Simulation summary

1. rhombohedral CoCl₃ in R3̄, rhombohedral, two-dimensional structure, 2-layer-thick film: r²SCAN+rVV10 conduction band minimum below the vacuum level 5.4 eV
2. orthorhombic Lu₂Te₃(010) surface in Fddd, orthorhombic, t_film = 11.9 Å: WC conduction band minimum below the vacuum level 4.1 eV
3. orthorhombic AlAgS₂(010) surface in Pna2₁, orthorhombic, t_film = 15.7 Å: LDA conduction band minimum below the vacuum level 4.3 eV
4. rhombohedral Zr₂HfS₆ in R3̄, rhombohedral, two-dimensional structure, 1 monolayer: rVV10 conduction band minimum below the vacuum level 5.3 eV
5. trigonal GaHgTeI in P3m1, trigonal, two-dimensional structure, 3-layer-thick film: rVV10 (remark: doubtful) conduction band minimum below the vacuum level 4.3 eV
6. monoclinic InCsBr₂(001) surface in C2/c, monoclinic, t_film = 10.0 Å: mTASK conduction band minimum below the vacuum level 0.3 eV
7. KBr2 in C2/m, (010) surface, 7.4 Å film: PBEsol conduction band minimum below the vacuum level 3.8 eV
8. rhombohedral AlIrF₆(101̄0) surface in R3̄, rhombohedral, t_film = 7.1 Å: r²SCAN+rVV10 conduction band minimum below the vacuum level 6.5 eV
9. InSbSSe₂, neutral Se vacancy (VSe) (next to 3 Sb) in a sheet, supercell size: 35 atoms: r2SCAN (remark: doubtful) conduction band minimum below the vacuum level 4.4 eV
10. MgC₂, thin (110)-oriented layer, roughly 14 Å in thickness, outermost C sites occupied by Ge: HSE06 conduction band minimum below the vacuum level 3.5 eV
11. tetragonal AgLaF₄(101) surface in P4/mmm, tetragonal, t_film = 6.6 Å: HSE06 conduction band minimum below the vacuum level 2.7 eV
12. ordered HfS₁.₅Te₀.₅, two-dimensional structure: r2SCAN conduction band minimum below the vacuum level 4.9 eV